First-principles data

single Mo adatom on Zr-substituted Cu(111) (Zr in 1/4 of the top layer) / transition-state theory on r²SCAN+rVV10 (remark: not checked against measurements; the added element's arrangement is assumed; only a scale, as the barrier is under 3 kT) / rate constant k$_{hop}$(100 °C) per path, easiest direction 1.1e+11 s⁻¹ / rate constant k$_{hop}$(250 °C) per path, easiest direction 2.5e+11 s⁻¹ / rate constant k$_{hop}$(400 °C) per path, easiest direction 3.8e+11 s⁻¹
W-doped Janus 2H-WSSe monolayer, W on the Se sublattice, free-standing / HSE06 hybrid DFT (remark: such values missed their lab check) / E(-1/0) - E$_{VBM}$ 1.90 eV / E$_{CBM}$ - E(-1/0) 0.34 eV / ε(0/-1) vs. vacuum -3.92 eV
α-quartz SiO2 (P3221), Y on Si's site, net spin 2 μB at charge +1 and 1 μB at charge 0 / HISS (remark: it has rearranged away from the named sites; the same atoms are lower as another defect) / configuration-coordinate difference ΔQ between the q = +1 and q = 0 equilibrium geometries 5.52 amu^½ Å / maximum atomic displacement between charge states +1 and 0 0.43 angstrom
gaseous ReCl4 / PW6B95-D3(BJ)//ωB97X-D3(BJ) (remark: strong spin-orbit coupling is left out) / energy of the doublet relative to the quartet 12.8 kJ/mol
InGaZnO$_4$ in the amorphous phase, Ga atom (bonded to 4 O at 1.81 to 1.91 Å), defect-free, melt-quenched sample 4 / r2SCAN meta-GGA (remark: such values missed their lab check; a learned potential made the glass) / NQCC C_Q for Ga-71 -12.5 MHz / asymmetry parameter of the nuclear quadrupole interaction 0.20
the aqueous equilibrium [Ni(SO4)(H2O)5] + SO4²⁻ ⇌ [Ni(SO4)2(H2O)4]²⁻ + H2O, ligand, in any protonation state: sulfate / PBE0-D3(BJ)/SMD//B3LYP-D4 with 12 explicit outer waters (remark: the same calculation in ωB97M-V/SMD missed its lab check; the method's mean absolute error on like measurements is 2.2 log units; a structure keeps a stray imaginary mode) / log stability constant (log₁₀ K) at 25 °C 3.4
MoI$_4$ on Si-terminated Mo$_3$Si(110) / rev-vdW-DF2 (remark: this method missed its lab check on binding energies) / harmonic-oscillator adsorption free energy at 10 Pa, 200 °C -2.54 eV / harmonic-oscillator adsorption free energy at 10 Pa, 300 °C -2.24 eV / harmonic-oscillator adsorption free energy at 10 Pa, 400 °C -1.94 eV
amorphous In-Ga-Zn oxide (In:Ga:Zn = 1:3:2), Ga atom (bonded to 5 O; 3.83 Å from the defect) at interstitial H (charge -1; as H on metal; nearest metals Zn at 1.7 Å, Zn at 1.7 Å, Zn at 2.4 Å, Zn at 3.1 Å and In at 3.1 Å) / LAK on r²SCAN geometries (remark: such values missed their lab check; a learned potential made the glass; usually not the lowest form at this charge) / NQCC C_Q for Ga-71 -23.4 MHz
non-crystalline In–Ga–Zn oxide with [In]:[Ga]:[Zn] = 3:1:2, Ga atom (bonded to 5 O and 1 H; to 5 O without the defect; 1.76 Å from the defect) at interstitial H (charge -1; as H on metal; nearest metals Zn at 1.7 Å, Ga at 1.8 Å, In at 2.6 Å, Ga at 3.2 Å and Zn at 3.2 Å) / r2SCAN meta-GGA (remark: not checked against measurements; a learned potential made the glass; usually not the lowest form at this charge; without the cell's charged background, about 0.2 eV higher per unit of positive charge; with the core hole its sign may differ) / initial-state Ga 1s core-level shift (CLS) from the mean Ga binding energy in the defect-free film -0.30 eV / initial-state contribution to the Ga 1s binding energy shift, referenced to the same atom with no defect present -0.25 eV
gas-phase reaction vtms → Si(CH2)(CH3)(CHCH2) + CH4, vtms: vinyltrimethylsilane, SiC5H12 / PBE0-D3(BJ) (remark: not checked against measurements) / Δ$_r$H(298 K) 208.7 kJ mol⁻¹ / entropy change on reaction at a temperature of 298 K and a pressure of 1 bar 139 J/(mol K)
fluorinated m-ZrO$_2$($\bar{1}$11) with 18.0 F/nm², reaction Zr* + CO(g) → Zr(CO)* at a top Zr atom (originally bonded to already come out onto the surface, 6.4 Å from its site, and has 6 F), reconstructed surface, 1.33 nm² cell / HSE06-D3(BJ)//r²SCAN+rVV10 (remark: not checked against measurements; a state may be metastable; the surface has many rebuilt forms, and lower ones may exist; the surface is metastable, as it has a lower form) / ΔE$_{uptake}$ of the ligand -0.51 eV
gas-phase dissociative ionization e⁻ + Co(CO)(NO)(CNMe) → Co(NO)(CNMe) + CO⁺ + 2 e⁻, CNMe: methyl isocyanide / B2GP-PLYP-D3(BJ)//ωB97X-D3(BJ) (remark: not checked against measurements) / thermodynamic threshold (T = 0 K) 15.46 eV
SiH2(NHtBu)2 adsorbed on hydroxylated α-Al2O3(0001), with 15.3 bridging OH per nm², coverage 0.73 per nm², intact / r²SCAN+rVV10 / minimum H-bond length, adsorbate N-H···O (H···acceptor distance) 1.99 angstrom / largest change in C-N bond length on adsorption 0.020 angstrom / largest change in Si-N bond length on adsorption 0.017 angstrom / largest change in N-H bond length on adsorption 0.013 angstrom
SiBr$_2$(CH$_3$)$_2$* → SiBr(CH$_3$)$_2$* + Br* on W(110) / RPBE//rev-vdW-DF2 (remark: not checked against measurements) / surface reaction energy ΔE, each adsorbate in its own cell 0.51 eV
hexagonal SiC (#186), F_C at a 90° C-core Shockley partial on the (0001) basal plane, 4H polytype, Burgers vector 1/3⟨1-100⟩, line along ⟨11-20⟩, glide plane (0001), core structure: glide set, with the double-period reconstruction, one defect per 12.3 Å of line / HSE06 on r²SCAN geometries (remark: the same calculation in r2SCAN missed its lab check in Si) / defect–dislocation interaction energy, attraction counted as positive, Fermi energy 0.49 eV above the valence band edge 2.36 eV / defect–dislocation interaction energy, attraction counted as positive, Fermi energy 2.91 eV above the valence band edge 4.16 eV
Al-terminated D022 Al3Ta(001) with a flat, clean surface, p(1×1) cell / LAK + Boltzmann transport (remark: the same calculation in r2SCAN missed its lab check on pure metals) / degree of diffuse electron scattering, 1 - p (0 when purely specular) 0.017 / surface-scattering contribution to the resistivity–thickness product per surface, thick-film limit 1.63 μΩ cm nm / diffuse fraction (1 − p) for the unrelaxed atomic positions, 0 for mirror-like reflection 0.014 / Δρ·d per surface, thick-film limit, p = 0 96.72 μΩ cm nm